monoclinic Mn5Fe (C2/m) by r2SCAN meta-GGA -> largest spin moment within a sphere 3.69 μB
orthorhombic CoInZrS3 (Cmcm) by r2SCAN meta-GGA -> largest spin moment within a sphere 1.74 μB
La3Sc2Zn3 (Immm) by r2SCAN meta-GGA -> largest spin moment within a sphere 0.16 μB
LaCo6Ge4 (P-6m2) by r2SCAN meta-GGA -> largest spin moment within a sphere 1.30 μB
cubic MgCoRhGe (F-43m) by r2SCAN meta-GGA -> largest spin moment within a sphere 1.26 μB
tetragonal V4Mo3Fe (P4/mmm) by r2SCAN meta-GGA -> largest spin moment within a sphere 2.47 μB
Tl2FeP2O6 (C2/m) by r2SCAN+U -> largest spin moment within a sphere 3.50 μB
cubic Sr3Co4Si4 (I-43m) by r2SCAN meta-GGA -> largest spin moment within a sphere 0.92 μB
orthorhombic Mn2CoRu (Imm2) by r2SCAN meta-GGA -> largest spin moment within a sphere 3.52 μB
trigonal VCrC (P3m1) by r2SCAN meta-GGA -> largest spin moment within a sphere 0.74 μB
trigonal Fe2Ga2S5 (P-3m1) by r2SCAN+rVV10 -> largest spin moment within a sphere 3.35 μB
μ-Nb6Co7 (R-3m) by r2SCAN meta-GGA -> largest spin moment within a sphere 1.90 μB
tetragonal Y4ZrCo5 (P4/mmm) by r2SCAN meta-GGA -> largest spin moment within a sphere 1.47 μB
rhombohedral SnVS2 (R-3m) by r2SCAN meta-GGA -> largest spin moment within a sphere 1.45 μB
monoclinic Tl3USn2Se6 (C2/m) by r2SCAN+rVV10 -> largest spin moment within a sphere 1.41 μB
Ba2Mn2O5 (Pbam) by r2SCAN+U -> largest spin moment within a sphere 3.23 μB, best other order less best altermagnet -100 meV per magnetic atom
tetragonal PuIn (P4/mmm) by r2SCAN meta-GGA -> largest spin moment within a sphere 5.40 μB
cubic CsMnCl3 by r2SCAN+U+rVV10 -> largest spin moment within a sphere 4.48 μB